crystal	case	theory	remark	classical (Franck-Condon) emission energy for radiative electron capture at charge +2 [eV]	vertical absorption energy for exciting an electron from the defect at charge +1 to the conduction band [eV]
m-HfO₂	Tc dopant on a Hf site, spin state with total moment 1 μB for defect charge +2 and 2 μB for defect charge +1	hybrid DFT (HSE06)	such energies were too low in their lab check	3.70	5.61